{"formula": "SnTe0.75S0.25", "sg": "Pnma", "case": "randomly mixed alloy", "xc": "r2SCAN+rVV10", "mixing energy per atom (ΔE_mix) [meV/atom]": 20.0, "interaction parameter Ω [eV per shared site]": 0.214, "ρ [g cm⁻³]": 6.03, "relative excess volume V^E/V_Vegard [%]": 1.5}
{"formula": "CaTiTeO6", "sg": "P312", "case": "chromium incorporated on the titanium sublattice (Cr_{Ti})", "xc": "r2SCAN with HSE06 band edges", "(2+/+) level relative to the valence band maximum [eV]": 0.69, "(2+/+) level's depth below the conduction band minimum [eV]": 3.60, "(+/0) level relative to the valence band maximum [eV]": 1.55, "(+/0) level's depth below the conduction band minimum [eV]": 2.74, "(0/-) level relative to the valence band maximum [eV]": 2.73, "(0/-) level's depth below the conduction band minimum [eV]": 1.57}
{"formula": "YPS4", "sg": "I41/acd", "case": "F on S's site, site 32g at 0.09 0.11 0.0, in the growth that favours it most", "xc": "r2SCAN with HSE06 band edges", "defect formation energy with EF halfway between the VBM and CBM [eV]": 1.27}
{"formula": "CaP4", "sg": "P21/c", "case": "(100) surface plane, terminated by half a plane of Ca over P, from the bulk band edges", "xc": "DFT-r2SCAN", "electron affinity [eV]": 2.70}
{"formula": "ScRuGe2", "sg": "Pbam", "case": "(100) surface plane, terminated by 2 Sc over ScGe2", "xc": "DFT-r2SCAN", "mean in-plane tensile surface stress [N/m]": 1.6}
{"formula": "TaNb11", "sg": "Immm", "case": "(001) surface plane, terminated by 4 Nb over TaNb3", "xc": "DFT-r2SCAN", "mean in-plane tensile surface stress [N/m]": 1.1}
{"formula": "Ca2ScSbO6", "sg": "P21/c", "case": "Fe on Sc's site", "xc": "r2SCAN with HSE06 band edges", "remark": "further charges may be stable", "(-/3-) level relative to the valence band maximum [eV]": 5.24, "(-/3-) level's depth below the conduction band minimum [eV]": 0.54}
{"formula": "Mg2Ge0.943C0.057", "sg": "Fm-3m", "case": "randomly mixed alloy", "xc": "DFT-HSE06", "theoretical energy gap including spin-orbit interaction [eV]": 0.46, "theoretical band-gap bowing [eV]": 0.80}